Computed values

## gaseous WF5(NHMe), name: pentafluoro(methylamido)tungsten
ωB97X-D3(BJ) results
Hirshfeld partial charge on tungsten: 0.91 e
least positive fluorine partial atomic charge (Hirshfeld): -0.21 e
most positive Hirshfeld charge on a single F atom: -0.15 e
Hirshfeld charge on the methylamido ligand: 0.04 e

## gaseous WH2Cl4⁺, doublet, rearranged, cation of: tetrachlorodihydridotungsten
ωB97X-D3(BJ) results
Hirshfeld partial charge on tungsten: 0.62 e
Hirshfeld charge per H atom: 0.06 e
least positive chlorine partial atomic charge (Hirshfeld): 0.05 e
most positive Hirshfeld charge on a single Cl atom: 0.07 e
Hirshfeld spin on W: 0.72
Hirshfeld spin on each H: 0.00

## gaseous WF4(OH)⁺, singlet, cation of: tetrafluoro(hydroxo)tungsten
ωB97X-D3(BJ) results
Hirshfeld partial charge on tungsten: 1.23 e
Hirshfeld charge per F atom: -0.09 e
Hirshfeld partial charge of the OH fragment: 0.15 e

## gaseous W(C6H6)⁻, doublet, anion of: (benzene)tungsten
ωB97X-D3(BJ) results
remark: a ground state's spin is unsure
Hirshfeld partial charge on tungsten: -0.21 e
Hirshfeld charge on the benzene ligand: -0.79 e
Hirshfeld spin on W: 0.91
Hirshfeld spin population on the benzene ligand: 0.09

## gaseous W(NtBu)(NMe2)⁺, singlet, cation of: (tert-butylimido)(dimethylamido)tungsten
ωB97X-D3(BJ) results
remark: a ground state's spin is unsure
Hirshfeld partial charge on tungsten: 0.61 e
Hirshfeld charge on the NtBu ligand: 0.10 e
dimethylamido ligand charge (Hirshfeld): 0.29 e

## gaseous WOCl4(SMe2)⁺, doublet, in loosely held pieces, cation of: tetrachloro(dimethyl sulfide)oxotungsten
ωB97X-D3(BJ) results
remark: DFT may falsely share the charge between the ion's pieces
Hirshfeld partial charge on tungsten: 0.70 e
Hirshfeld partial charge on oxygen: -0.21 e
least positive chlorine partial atomic charge (Hirshfeld): -0.11 e
most positive Hirshfeld charge on a single Cl atom: -0.01 e
Hirshfeld spin on W: 0.00
Hirshfeld spin on O: 0.00

## gaseous WCp(NO)⁻, quartet, anion of: (cyclopentadienyl)(nitrosyl)tungsten
ωB97X-D3(BJ) results
Hirshfeld partial charge on tungsten: 0.01 e
q_Hirshfeld(Cp): -0.37 e
Hirshfeld charge on the nitrosyl ligand: -0.63 e
Hirshfeld spin on W: 2.62
Hirshfeld spin density on the cyclopentadienyl ligand: 0.42
Hirshfeld spin population on the nitrosyl ligand: -0.04

## gaseous WCl5⁻, triplet, anion of: tungsten pentachloride
ωB97X-D3(BJ) results
Hirshfeld partial charge on tungsten: 0.34 e
least positive chlorine partial atomic charge (Hirshfeld): -0.36 e
most positive Hirshfeld charge on a single Cl atom: -0.21 e
Hirshfeld spin on W: 1.57
lowest Hirshfeld spin population among the chlorine atoms: 0.06
maximum Hirshfeld spin population ρ_s(Cl): 0.12

## gaseous WCp(CO)(NO)⁻, doublet, anion of: carbonyl(cyclopentadienyl)(nitrosyl)tungsten
ωB97X-D3(BJ) results
Hirshfeld partial charge on tungsten: 0.12 e
q_Hirshfeld(Cp): -0.30 e
net Hirshfeld charge on coordinated CO: -0.33 e
Hirshfeld charge on the nitrosyl ligand: -0.49 e
Hirshfeld spin on W: 0.92
Hirshfeld spin density on the cyclopentadienyl ligand: 0.15

## gaseous WO2I2⁻, doublet, anion of: diiododioxotungsten
ωB97X-D3(BJ) results
Hirshfeld partial charge on tungsten: 0.43 e
Hirshfeld charge per O atom: -0.42 e
Hirshfeld charge per I atom: -0.30 e
Hirshfeld spin on W: 0.77
Hirshfeld spin on each O: 0.02
Hirshfeld spin on each I: 0.10

## gaseous W(CO)3(NH3)⁻, doublet, anion of: amminetricarbonyltungsten
ωB97X-D3(BJ) results
Hirshfeld partial charge on tungsten: -0.15 e
lowest net charge of one carbonyl ligand from Hirshfeld population analysis: -0.32 e
highest sum of the C and O Hirshfeld charges within one carbonyl ligand: -0.31 e
partial charge carried by the NH₃ ligand in the Hirshfeld scheme: 0.11 e
Hirshfeld spin on W: 0.68
lowest integrated Hirshfeld spin density on a single carbonyl ligand: 0.02

## gaseous WO2(OMe)2, name: dimethoxodioxotungsten
ωB97X-D3(BJ) results
Hirshfeld partial charge on tungsten: 0.89 e
stockholder (Hirshfeld) charge on each O atom attached solely to the central W: -0.37 e
stockholder (Hirshfeld) charge per MeO ligand: -0.08 e